Computed values

Formula & Symmetry & System & Functional & Softest optical mode frequency at q = 0 (negative if unstable) [cm-1] \\
\hline
galena (PbS) & Fm-3m & -1.5% uniaxial strain along [001] & PET-OMat-S (machine-learned potential) & 39.34 \\